1. Sn3Pt4Sr2As [P-4m2]: r²SCAN mean Bader basin volume (Sr) 19.0 Å³, mean Bader basin volume (Pt) 26.3 Å³, mean Bader basin volume (Sn) 20.7 Å³, mean Bader basin volume (As) 20.7 Å³